{"compound": "LaAg3O4", "space_group": "Pm-3n", "method": "r2SCAN", "density [g cm⁻³]": 7.64, "energy relative to the most stable decomposition products [meV atom⁻¹]": 66, "cohesion energy [eV/atom]": 4.23, "N(EF) [per eV per atom]": 0.38}
{"compound": "Yb(OH)₂", "space_group": "P3̄m1, #164", "method": "r2SCAN+D4", "density [g cm⁻³]": 6.20, "energy relative to the most stable decomposition products [meV atom⁻¹]": 145}
{"compound": "bronze-phase titanium(IV) oxide", "method": "r2SCAN+rVV10", "density [g cm⁻³]": 3.74, "cohesion energy [eV/atom]": 6.90, "measured": "density 3.73 g/cm³ (TiO2(B), monoclinic); TiO2 (phase not stated): cohesive energy 456 kcal/mol (total bonding energy per mole of formula units)"}
{"compound": "Pd8Au7In3", "space_group": "Cmmm", "method": "vdW-DF-cx", "density [g cm⁻³]": 14.51, "energy relative to the most stable decomposition products [meV atom⁻¹]": 16, "N(EF) [per eV per atom]": 0.30}
{"compound": "antiperovskite Ca3PbO", "space_group": "Pm-3m", "method": "r2SCAN", "density [g cm⁻³]": 5.04, "energy relative to the most stable decomposition products [meV atom⁻¹]": -47, "cohesion energy [eV/atom]": 4.15}
{"compound": "BaCu₄O₄", "space_group": "P4/nbm, #125", "method": "r2SCAN", "density [g cm⁻³]": 5.68, "energy relative to the most stable decomposition products [meV atom⁻¹]": 66, "cohesion energy [eV/atom]": 4.33, "N(EF) [per eV per atom]": 0.41}
{"compound": "Co4Pt3", "space_group": "Cmmm", "method": "r2SCAN", "density [g cm⁻³]": 14.99, "energy relative to the most stable decomposition products [meV atom⁻¹]": 42, "cohesion energy [eV/atom]": 5.23, "N(EF) [per eV per atom]": 0.73}
{"compound": "Zn₄Be₃Si₃O₁₂", "space_group": "P4̄3n, #218", "method": "r2SCAN", "density [g cm⁻³]": 3.88, "energy relative to the most stable decomposition products [meV atom⁻¹]": 86, "cohesion energy [eV/atom]": 5.40}
{"compound": "WAlGe", "space_group": "Fdd2", "method": "r2SCAN", "density [g cm⁻³]": 10.52, "cohesion energy [eV/atom]": 5.20, "N(EF) [per eV per atom]": 0.45}
{"compound": "K₁₂Mg₁₁AlTe₁₂SCl₁₁", "space_group": "P1, #1", "method": "r2SCAN+rVV10", "density [g cm⁻³]": 3.15, "energy relative to the most stable decomposition products [meV atom⁻¹]": 27, "cohesion energy [eV/atom]": 3.31}
{"compound": "Mn3ZnC", "space_group": "Pm-3m", "method": "r2SCAN", "density [g cm⁻³]": 6.43, "energy relative to the most stable decomposition products [meV atom⁻¹]": -26, "cohesion energy [eV/atom]": 3.87, "N(EF) [per eV per atom]": 0.38}
{"compound": "Tc₃Ge", "space_group": "P6₃/mmc, #194", "method": "r2SCAN", "density [g cm⁻³]": 10.70, "energy relative to the most stable decomposition products [meV atom⁻¹]": 155, "cohesion energy [eV/atom]": 5.61, "N(EF) [per eV per atom]": 1.09}
{"compound": "NiB", "space_group": "Cmcm", "method": "r2SCAN", "density [g cm⁻³]": 7.30, "energy relative to the most stable decomposition products [meV atom⁻¹]": 2, "cohesion energy [eV/atom]": 5.64, "N(EF) [per eV per atom]": 0.26, "measured": "density 7.17 g/cm³ (orthorhombic, theoretical density from lattice)"}
{"compound": "A15 Mo3Ge", "space_group": "Pm-3n", "method": "r2SCAN", "density [g cm⁻³]": 9.96, "energy relative to the most stable decomposition products [meV atom⁻¹]": -86, "cohesion energy [eV/atom]": 5.34, "N(EF) [per eV per atom]": 0.46, "measured": "density 9.7 g/cm³ (cubic)"}
{"compound": "Sr9Bi2Te6", "space_group": "P-4m2", "method": "r2SCAN+rVV10", "density [g cm⁻³]": 5.02, "energy relative to the most stable decomposition products [meV atom⁻¹]": 48, "cohesion energy [eV/atom]": 3.93}
{"compound": "SrPdO3", "space_group": "Pnma", "method": "r2SCAN+rVV10", "density [g cm⁻³]": 6.54, "energy relative to the most stable decomposition products [meV atom⁻¹]": -36, "cohesion energy [eV/atom]": 4.70}